Calculated properties

formula & symmetry & method & result \\
\hline
ZrCo2B2 & P21/m & r²SCAN & shortest Co–B distance 1.97 Å; shortest Zr–B distance 2.49 Å \\
KZn2(HPO4)(PO4) & P-1, triclinic & r²SCAN & abs(CQ) for H 0.185 MHz; highest H NQR frequency 0.144 MHz \\
Y2O2Te & P63/mmc, hexagonal & r²SCAN & valence-band hole effective mass within the ab plane 0.44 m0; m*h,∥c 2.8 m0 \\
C2H2K2N8O5 & Pnna, orthorhombic & r2SCAN+rVV10 & average atomic basin volume of potassium from Bader analysis 19.8 Å^3; average atomic basin volume of carbon from Bader analysis 5.1 Å^3; average atomic basin volume of oxygen from Bader analysis 15.9 Å^3; average atomic basin volume of nitrogen from Bader analysis 11.4 Å^3; average atomic basin volume of hydrogen from Bader analysis 2.0 Å^3 \\
alpha-Rb2Te & Pnma, orthorhombic & r2SCAN+rVV10 & bulk modulus under hydrostatic loading 12.2 GPa \\
CaPdTe & P63/mmc, hexagonal & r²SCAN & N(EF) with SOC 0.004 per eV per atom \\
BiO(NO3) & Pcca, orthorhombic & r2SCAN + spin-orbit coupling & SOC-corrected r2SCAN band gap 2.49 eV \\
La3Pd2B2N3 & I4/mmm, tetragonal & r²SCAN & occupation n_5d per La atom 1.6; occupied La 5d band center relative to the Fermi level -2.96 eV; occupation n_4f per La atom 0.2; occupied La 4f band center relative to the Fermi level -2.67 eV; occupation n_4d per Pd atom 9.1; occupied Pd 4d band center relative to the Fermi level -3.96 eV \\
TlCdInBr4 & P21/m & r2SCAN+rVV10 & average atomic basin volume of thallium from Bader analysis 31.9 Å^3; average atomic basin volume of cadmium from Bader analysis 20.1 Å^3; average atomic basin volume of indium from Bader analysis 30.4 Å^3; average atomic basin volume of bromine from Bader analysis 37.9 Å^3 \\
CrB-type HfPt & - & r²SCAN & width of the hyperbolic frequency range 0.00 eV; absorptive part ε2 of the interband dielectric function averaged from 800 to 2500 nm 39 \\
alpha-Li3Fe2(PO4)3 & - & r2SCAN+U & total magnetic moment per atom 0.00 Bohr magnetons per atom \\
Ba2LaZrO6 & C2/m, monoclinic & r²SCAN & ΔHf -3.19 eV/atom \\
Cs2AsBrCl6 & Fm-3m, cubic & r2SCAN+rVV10 shifted to the HSE06 gap & direct contribution to the absorption coefficient at 589 nm 56 per μm; ideal solar cell efficiency for a 0.5 μm thick absorber with direct absorption only 12.0 % \\
HfTi3In3 & P63/m, hexagonal & r²SCAN & abs(CQ) for Ti 16.5 MHz; highest Ti NQR frequency 3.39 MHz; principal component of the electric field gradient at the indium site 4.73 ×10²¹ V/m²; In quadrupolar asymmetry parameter ηQ 0.23; abs(CQ) for In 88.3 MHz; highest In NQR frequency 14.7 MHz \\
BaPtCuAl & R3m, rhombohedral & r²SCAN & reflectance at a wavelength of 450 nm 46 %; reflectance at a wavelength of 550 nm 53 %; reflectance at a wavelength of 633 nm 60 %; reflectance at a wavelength of 650 nm 60 % \\
Ca2Pd4ZnSb3 & P-4m2, tetragonal & r²SCAN & abs(CQ) for Zn 6.63 MHz; highest Zn NQR frequency 1.99 MHz \\